1. AlBNP (11-20) surface in P3m1, No. 156, 7.9 Å film: LDA E_vac − E_CBM 3.62 eV
2. Ba2GaBi5 in I4mm, neutral Ba vacancy, 32-atom cell: r²SCAN density of states within about 0.4 eV of the Fermi energy 0.490 states/eV per atom
3. Mg3Y2Cu in R-3m, No. 166, Lu at the Y position (Lu_Y), 1 in 8: HSE06 substitution energy E_sub 0.10 eV
4. BaCd, (110) film, about 9 Å thick: HSE06 electron work function 2.51 eV
5. MoPAs in C2/m, No. 12, neutral As vacancy defect (v_As), 36-atom cell, from the pure elements: HSE06 (remark: doubtful: it includes the strain energy of another functional's geometry) formation enthalpy 2.51 eV
6. MnPd14Ag in P4/mmm, No. 123, neutral Pd vacancy defect (v_Pd) (site 1 of 5), 32-atom cell, from the pure elements: PBEsol formation enthalpy 1.51 eV
7. LiF2H in P63/mmc, No. 194, neutral Li vacancy defect (v_Li), 32-atom cell: r²SCAN average outward movement of the atoms coordinating the defect site 0.114 Å, maximum host-atom displacement 0.121 Å
8. Ca2Ag3Ga4Al in P-4m2, No. 115, neutral Ag vacancy defect (v_Ag) (5-fold site), 30-atom cell, from the pure elements: HSE06 (remark: doubtful: it includes the strain energy of another functional's geometry) formation enthalpy 0.83 eV
9. Mg2Cd3STe4 in Imm2, (100) surface, 4.5 Å film: PBEsol+D3(BJ) E_vac − E_CBM 3.05 eV
10. Hf2TiGa2 in P4/mbm, (100) surface, 3.5 Å film: HSE06 (remark: doubtful: it includes the strain energy of another functional's geometry) E_surf 2.23 J/m^2
11. ordered CaZn2Ge0.5Si1.5 in C222, No. 21, In at the Si position (In_Si) (5-fold site), 1 in 9: r²SCAN substitution energy E_sub 0.47 eV
12. IGZO (InGaZnO4) in R3m, No. 160, Nb at the Zn position (Nb_Zn), 1 in 4: PBEsol+SOC (remark: doubtful: the moment doesn't fit the electron count, so bands are partly filled on this k-mesh) total spin magnetic moment of the cell 1.883 μ_B, largest atomic spin magnetic moment 1.306 μ_B, magnitude of the largest atomic orbital magnetic moment 0.075 μ_B
13. CoCu5Al in I4mm: EAM (force field) lowest optical phonon frequency at Γ (imaginary shown as negative) 60.90 cm-1
14. CoCuIn2 in P6/mmm, No. 191, Cd at the In position (Cd_In) (next to 6 Cu), 1 in 18: r²SCAN (remark: doubtful) total spin magnetic moment of the cell 13.28 μ_B
15. TiPdSi in Pnma, No. 62: SCAN+rVV10 (remark: doubtful: it includes the strain energy of another functional's geometry) E_form -0.95 eV per atom
16. Li3BaNb4O12 in Im-3, No. 204, neutral O vacancy defect (v_O), 40-atom cell: r²SCAN density of states within about 0.4 eV of the Fermi energy 0.201 states/eV per atom